* monoclinic Br1 Ga1 Hg3 [C2, no. 5]: r2SCAN+rVV10 bromine 4p band centre (filled states only, Fermi level at zero) -3.47 eV
* AuCu3-type YbSn₃: DFT (r2SCAN) plasma energy 4.80 eV, root mean square (RMS) electron velocity on the Fermi surface 8.33 ×10⁵ m/s, bulk resistivity × electron mean free path 19.1 ×10⁻¹⁶ Ω m²
* tetragonal P2 Pd7 Sn1 Te2 [I4/mmm, no. 139]: DFT (r2SCAN) DOS at the Fermi level (SOC included) 0.33 per eV per atom
* C15H13BrN2O [P21]: hybrid DFT (HSE06) computed E_g (direct) 4.29 eV, computed E_gap with SO coupling 4.21 eV
* monoclinic Au1 Ca1 Pt1 Sb2 [P2₁/m, no. 11]: DFT (r2SCAN) Pt 5d electron count per atom (filled states) 9.1, platinum 5d band centre (filled states only, Fermi level at zero) -3.91 eV, Au 5d electron count per atom (filled states) 9.7, gold 5d band centre (filled states only, Fermi level at zero) -4.93 eV, Sb 5s electron count per atom (filled states) 1.8, antimony 5s band centre (filled states only, Fermi level at zero) -9.79 eV
* monoclinic N3 Ti2 V4 Zn3 [C2/c, no. 15]: DFT (r2SCAN) DOS at E_F 0.52 per eV per atom
* BiCuOTe [P4/nmm]: DFT (r2SCAN) hull distance 24 meV per atom, cohesive energy E_c 3.42 eV per atom, calculated density 8.84 g/cm^3, formation energy with SOC -0.497 eV per atom
* hexagonal Bi3 Mn1 Zr5 [P6̄2m, no. 189]: DFT (r2SCAN) avg. Bader charge (Zr) 1.01 e, avg. Bader charge (Mn) -0.86 e, avg. Bader charge (Bi) -1.39 e
* hexagonal Al1 Co3 Sc2 [P6₃/mmc, no. 194]: DFT (r2SCAN) μ_0M_s 0.49 T, spin polarisation at the Fermi level -49 %
* tetragonal Ca2 Ir1 O4 [I4₁/acd, no. 142]: DFT (r2SCAN) shortest Ir–O distance 1.97 angstrom, shortest Ca–O distance 2.26 angstrom
* triclinic Ba1 Bi1 O5 V1 [P1̄, no. 2]: DFT (r2SCAN) elastic modulus c11 53.7 GPa, elastic modulus c12 24.6 GPa, elastic modulus c13 20.5 GPa, elastic modulus c22 90.3 GPa, elastic modulus c23 9.5 GPa, elastic modulus c33 64.5 GPa
* rhombohedral Ge1 Pd3 Sr2 [R3̄m, no. 166]: DFT (r2SCAN) Pd 4d electron count per atom (filled states) 9.5, palladium 4d band centre (filled states only, Fermi level at zero) -3.22 eV, Ge 4s electron count per atom (filled states) 1.5, germanium 4s band centre (filled states only, Fermi level at zero) -8.97 eV, Ge 4p electron count per atom (filled states) 3.4, germanium 4p band centre (filled states only, Fermi level at zero) -2.98 eV